interstitial N at the coincidence interface of B20 CoSi(001) with two sheets of graphene, most favourable site, one solute atom every 0.77 nm², surface cells coinciding 4:15, rotation angle 15°, graphene strained 0.8%/-3% by r²SCAN+rVV10 (remark: an idealized interface, with no sites tried inside the graphene; r2SCAN probably overstates its magnetism; may not be fully relaxed; the host has moments that may be an artifact; the interface was relaxed in a higher electronic state) -> shortest N-Si distance from the solute 1.71 Å, shortest N-Co distance from the solute 2.07 Å, Bader charge on the N solute atom -2.05 e, Hirshfeld spin moment of the N solute 0.01 μ_B, N solute Voronoi volume 12.0 Å^3